Computed values

| formula | space group | system | method | remark | result |
|---|---|---|---|---|---|
| gas-phase dissociation Ga(NHMe) → Ga + NHMe | - | - | CCSD(T)//ωB97X-D3(BJ) | not checked against measurements | ΔE_diss(0 K) 3.39 eV |
| HfSiO4 | I41/amd | B on Si's site next to a vacancy of O, in its lowest form at each charge | DD-r²SCAN | the supercell may bias an open shell's anisotropy; not checked against measurements | P_min (q = 0), lowest principal value of the elastic dipole tensor P_ij (P > 0 for expansion) -12.8 eV; intermediate principal elastic dipole component, charge 0 (sign convention: positive = expansive) -8.0 eV; elastic dipole tensor, max. principal value (q = 0, > 0 for expansion) -3.6 eV |
| one argon atom on free-standing single-layer hexagonal BN containing a single boron vacancy | - | at the equilibrium physisorption geometry | HSE06-D3(BJ) on r²SCAN+rVV10 geometries | - | total spin moment M_s 1 μ_B; size of the largest atomic moment that opposes the main one (in its PAW sphere) 0.58 μB; size of the largest atomic moment (in its PAW sphere) 0.62 μB; computed band gap at Γ for a periodic sheet of 71 atoms 2.20 eV |
| organosilicate glass (SiCOH) with one methyl group to three Si (modelled as Si30C10O55H30) | - | one He atom, at one cell's bottleneck, in a ring of 13 Si and 13 O atoms, centred 1.6 Å from the nearest atom of the undisturbed glass, closest contact He to H 2.15 Å, at the transition state | r²SCAN+rVV10 | the glass is a bond-switching model | Bader topological charge of He -0.02 e; greatest distance moved by any atom of the glass 0.63 Å; host strain energy 0.07 eV |
| hexagonal La2O3 | P-3m1 | interstitial O, charge 0, on the O site with 6 La at 2.73 Å | r²SCAN | such values missed their lab check, which had only other elements | ΔE_B(La 3d) w.r.t. perfect bulk (initial-state approx., 1 atom, 2.4 Å from defect center) -0.11 eV; ΔE_B(La 3d) w.r.t. perfect bulk (initial-state approx., 1 atom, 2.5 Å from defect center) -0.11 eV; ΔE_B(La 3d) w.r.t. perfect bulk (initial-state approx., 1 atom, 2.6 Å from defect center) 0.00 eV; ΔE_B(La 3d) w.r.t. perfect bulk (initial-state approx., 1 atom, 3.1 Å from defect center) 0.00 eV; initial-state La 3d BE shift vs. the perfect crystal (avg. of 2 atoms, 3.4 Å from defect center) -0.11 eV |
| amorphous mixed oxide of indium, gallium and zinc in the atomic proportions 1:1:4 | - | O atom (bonded to 3 In and 1 Zn; 3.60 Å from the defect) at interstitial H (charge -1; as a hydroxyl; nearest metals Zn at 2.2 Å, Zn at 2.7 Å, In at 2.7 Å, Zn at 2.7 Å and Zn at 2.8 Å) | r²SCAN | not checked against measurements; a learned potential made the glass; it may ionize in a larger cell; metals trap two of the electrons, and in HSE06 such forms are almost never as stable as charge +1; without the cell's charged background, about 0.2 eV higher per unit of positive charge; with the core hole its sign may differ | O 1s binding energy shift without final-state effects, relative to the O average in the defect-free film -0.02 eV; initial-state O 1s core-level binding energy shift relative to the same atom in the defect-free structure 0.11 eV |
| gas-phase dissociation Ge(OH)(acac) → Ge(acac) + OH | - | acac: acetylacetonato | B2GP-PLYP-D3(BJ)//ωB97X-D3(BJ) | not checked against measurements | ΔE_diss(0 K) 4.46 eV |
| Si(100)-(2×1)-H phase with all dimers doubly occupied as H–Si–Si–H | - | gain peak (mostly the antisymmetric C-H stretch of CH3 bonded to C) in the infrared difference spectrum (after less before, reacting groups only, field normal to the surface, 20 cm-1 line width) of the step Si-H* + Hf(NEtMe)4 → Si-NEtMe* + HfH(NEtMe)3, cell area 1.2 nm² | r²SCAN+rVV10 | the product may have lower forms | band position (harmonic approximation) 3096 cm^-1 |
| Al₂O₃ on (0001) GaN | - | Al atom (bonded to 1 H at 1.80 Å and 5 O at 1.87 to 2.03 Å; bonded to the added H; 4.2 Å into the amorphous Al2O3 from the interface at the N face (000-1) of GaN) at interstitial H (charge -1; 5.0 Å into the amorphous Al2O3 from the interface at the N face (000-1) of GaN) in a stack | HSE06 ΔSCF | atoms' shifts narrowly missed their lab check; one small model of the interface; the glass has partly ordered; the frozen core made Al's shifts 12% off in test molecules | ΔBE(Al 2p) vs. the interior mean of defect-free amorphous Al₂O₃ -0.25 eV |
| amorphous HfO₂ with 6.7 OH/nm² | - | reaction HfCl4 → HfCl3* + Cl* at a full inhibitor layer of methanesulfonic acid (bound by MeSO3H + OH* → CH3SO3* + H2O; 4.2 per nm²), less one molecule per cell,, 1.19 nm² supercell | r²SCAN+rVV10 | not checked against measurements; one patch of a glass that a learned potential made; other bonds change too; the reference layer relaxed to a lower form | E(adsorbed products) − E(separated reactants) -0.58 eV |
| NiCp2 adsorbed on bare α-Al2O3(0001) | - | not dissociated, surface concentration 0.73E14 cm-2 | r²SCAN+rVV10 | partly dissociated, with a bond stretched by over 18% | shortest bond from adsorbate C to surface Al 2.10 Å; shortest bond from adsorbate Ni to surface O 2.00 Å; largest Ni-C bond length change, adsorbed minus free molecule 2.090 Å; largest Δd(C-C) on adsorption 0.038 Å |
| amorphous mixed oxide of indium, gallium and zinc in the atomic proportions 4:2:3 | - | In atom (bonded to 5 O; 3.50 Å from the defect) at interstitial H (charge -1; as a hydroxyl; nearest metals Zn at 2.3 Å, Ga at 2.5 Å, Zn at 2.6 Å, In at 2.8 Å and Zn at 2.9 Å) | HSE06 on r²SCAN geometries | such values missed their lab check, which had only other elements; a learned potential made the glass; it may ionize in a larger cell; metals trap two of the electrons, and in HSE06 such forms are almost never as stable as charge +1; includes a lasting rearrangement of the glass | quadrupole coupling constant C_Q of ¹¹⁵In -204 MHz |
| 4H-SiC | - | vacancy on the carbon sublattice (V_{C}), 4H polytype, charge -1, spin 1/2, on the quasi-cubic site of C, about Cs symmetry, nucleus: C with 4 Si at 1.86 to 1.89 Å, 1.88 Å from the atom with the most spin, mean of 2 alike | r²SCAN on HSE06 geometries | - | site spin magnetisation (Voronoi-cell integration) 0.014 electrons |
| AlIr | Pm3̄m, cubic | chemical (antisite) disorder, long-range order parameter S = 0.00, with 1 fully ordered and 0 fully disordered | GGA-PBEsol | the lattice partly rebuilt itself on relaxing; a cell changed shape, which a film might not allow | RMS atomic displacement from lattice sites 0.63 Å; largest principal strain against the perfect crystal at equal volume (in any cell, uncertain by up to 2 points) 4.9 % |
| cyclo[C(CC)CCCHCHCH]* fragmentation to cyclo[CCCCHCHCH]* + C2* on the (101̄5) surface of ruthenium | - | - | r²SCAN+rVV10//rev-vdW-DF2 | not checked against measurements | energy of reaction with all species adsorbed separately 0.07 eV |
| amorphous In-Ga-Zn oxide (In:Ga:Zn = 5:1:6) | - | In atom (bonded to 6 O; to 5 O without the defect; 3.76 Å from the defect) at an O vacancy (charge 0; the missing O was bonded to 1 In, 1 Ga and 1 Zn; nearest metals Ga at 1.5 Å, Zn at 1.7 Å, In at 2.4 Å, Zn at 3.2 Å and In at 3.7 Å) | LAK on r²SCAN geometries | such values missed their lab check, which had only other elements; a learned potential made the glass | quadrupole coupling constant C_Q of ¹¹⁵In 304 MHz |
| gas-phase reaction SeMe(SH) → SeMe + SH | - | - | a collision-limit estimate on r²SCAN-D4//PBE0-D3(BJ) | not checked against measurements | log10 of the upper-bound first-order rate constant (s⁻¹) in the high-pressure limit at 200 °C -9.1; log10 of the upper-bound first-order rate constant (s⁻¹) in the high-pressure limit at 300 °C -4.6; log10 of the upper-bound first-order rate constant (s⁻¹) in the high-pressure limit at 400 °C -1.5 |
| amorphous mixed oxide of indium, gallium and zinc in the atomic proportions 4:1:1 | - | O atom (neighbours In at 2.18 Å (which has 5 O), In at 2.21 Å (6 O), In at 2.23 Å (6 O), Zn at 2.30 Å (5 O); 4.8 Å from the defect) at an O vacancy holding one H (charge 0; as H on metal; the missing O was bonded to 3 In and 1 Zn; nearest metals Zn at 1.6 Å, In at 2.1 Å, In at 2.2 Å, In at 3.6 Å and In at 3.6 Å) | LAK on r²SCAN geometries | not checked against measurements; a learned potential made the glass; this form is never the stable one in HSE06 | ¹⁷O isotropic hyperfine coupling constant -57.2 MHz; principal value of A(¹⁷O) with the smallest magnitude -42.9 MHz; intermediate-magnitude ¹⁷O A-tensor principal component -43.3 MHz; ¹⁷O hyperfine principal value (largest in magnitude) -85.4 MHz |
| lone sodium (Na) atom on free-standing monolayer h-BN with an isolated B vacancy, lattice stretched 2% in both in-plane directions | - | - | r²SCAN+rVV10 | this method missed its lab check | binding energy at the most stable site, relative to the free atom (positive = bound) 4.07 eV; transition-state energy relative to the isolated atom, for passage through the sheet -1.18 eV; energy relative to bulk Na at its deepest site -2.94 eV; saddle-point energy for Na permeation through the sheet, relative to bulk Na -0.05 eV; lowest-energy-site energy with respect to an adatom on the pristine monolayer -3.93 eV; energy relative to an adatom on the pristine sheet at the transition state for passing through -1.04 eV |
| reaction V(O)H₃(g) → VH₃(g) + O(g) | - | - | CCSD(T)//ωB97X-D3(BJ) | not checked against measurements; some of this molecule's thresholds have a large triples correction | ΔE_diss(0 K) 6.64 eV |
| dissociation of Al(acac)I2* into Al(acac)I* and I* on Al/Co-terminated CoAl(110) | - | acac: acetylacetonate | RPBE//rev-vdW-DF2 | the barrier may be far too high, as the path may not begin at the reactant's lowest pose | E_a,app (from the gas-phase reactant) 0.27 eV |
| Ir(111) (clean surface) | - | Zr atom (in C9H17N2Zr; bonded to 2 N and 5 C, and to 3 Ir of the surface) of reacted ZrCp(NMe2)3 (split into C9H17N2Zr (on Ir) and C2H6N (on Ir)), adsorbed at a surface density of 0.98 × 10¹⁴ per cm² | RPBE ΔSCF on r²SCAN+rVV10 geometries | its lab check passed, but had no case like this; its calibration, in a metal, may not carry over; other products may be lower; less sure for a transition metal in a compound | BE(Zr 3d5/2) relative to the Fermi edge with single-line experimental calibration 179.96 eV |
| sinoite (Si₂N₂O) | - | oxygen on the nitrogen site (O_{N}), charge 0, spin 1/2, about C1 symmetry, nucleus: N with 3 Si at 1.71 to 1.75 Å, 1.75 Å from the atom with the most spin, mean of 2 alike | r²SCAN on HSE06 geometries | this charge is never the stable one | e²Qq/h (¹⁴N) -2.06 MHz; site spin magnetisation (Voronoi-cell integration) 0.060 electrons |
| one Rh atom on free-standing monolayer 1T-PtS2 with one S vacancy in the upper face | - | - | rev-vdW-DF2 on r²SCAN+rVV10 geometries | not checked against measurements | permeation barrier through the sheet from the upper side, relative to the adsorption site where the atom lands 2.38 eV; bottom-to-top penetration barrier (E_b) from the as-landed adsorbed state 1.66 eV |
| amorphous mixed oxide of indium, gallium and zinc in the atomic proportions 2:1:2 | - | O atom (bonded to 1 In, 1 Ga and 2 Zn; 2.80 Å from the defect) at an O vacancy holding two H (charge +2; as one H on metal and a hydroxyl; the missing O was bonded to 2 In, 1 Ga and 1 Zn; nearest metals Zn at 1.9 Å, In at 2.2 Å, Ga at 2.4 Å, In at 2.6 Å and Zn at 3.2 Å) | LAK on r²SCAN geometries | such values missed their lab check; a learned potential made the glass | ¹⁷O quadrupole coupling C_Q (eQV_zz/h) -1.67 MHz |
| NH₂/NH-terminated β-Si₃N₄(0001) with 6.0 NH₂ nm⁻² and 6.0 NH nm⁻² | - | surface N atom (bonded to 2 H and Si, and to Ru of the adsorbate; donating an H bond to N; 0.1 Å above the adsorbate-free surface's top heavy atom) beside the adsorbed product of the step Ru(chd)(CO)3 → Ru(chd)(CO)2* + CO (chd = 1,3-cyclohexadiene), adsorbed at a surface density of 0.67 × 10¹⁴ per cm² | r²SCAN on r²SCAN+rVV10 geometries | the product may have lower forms | net Bader charge of the nitrogen atom in the ground state -1.54 e; Q_Bader of N (final state, incl. core-hole charge) -1.43 e |
| homogeneous gas reaction in which W(CO)₅ oxidatively adds SiH₂Cl₂ to afford W(SiH₂Cl)Cl(CO)₅ | - | - | ωB97M-V//ωB97X-D3(BJ) (ωB97X-V for some structures) | - | Eckart tunneling coefficient of the highest-lying transition state at 100 °C 1; Eckart tunneling coefficient of the highest-lying transition state at 200 °C 1; Eckart tunneling coefficient of the highest-lying transition state at 300 °C 1; Eckart tunneling coefficient of the highest-lying transition state at 400 °C 1 |
| gaseous MoOF3I | - | - | ωB97X-D3(BJ) | - | permanent dipole moment 1.10 D |
| substitutional N at the O site in low-density amorphous InGaZnO₄ (ρ = 4.75 g/cm³) | - | O site with d(O–Ga) = 1.83 Å and d(O–In) = 2.10, 2.21 Å in the defect-free cell | HSE | a learned potential made the glass; not checked against measurements, and a related check on crystals missed; the RPA puts such levels lower in energy; one site in one model | (1+/1-) defect level below the bottom of the conduction band 1.12 eV |
| carbon-depositing step CHCHC* → C₂H₂* + C* on the (111) face of platinum | - | - | RPBE//rev-vdW-DF2 | - | activation energy from the adsorbed reactant 1.30 eV |
| Ruddlesden-Popper phase Sr₄Ti₃O₁₀ | - | (001) film at -3% biaxial strain, space group Cmce, the ideal Ruddlesden-Popper cell's axes a ≤ b | PBEsol on r²SCAN+rVV10 geometries | this method missed its lab check; the Ruddlesden-Popper cell can't hold tilts that may lower it | ion-clamped dielectric constant in the a direction 5.83; electronic dielectric constant ε_∞ along b 5.83; high-frequency relative permittivity parallel to the c axis 5.42 |
| [SbCl(OH)₂] in water | - | trigonal pyramidal, spin multiplicity 1 | B3LYP-D4/C-PCM with no outer waters | - | bond distance R(Sb–Cl) 2.468 Å; Sb–O_OH distance 2.001 Å |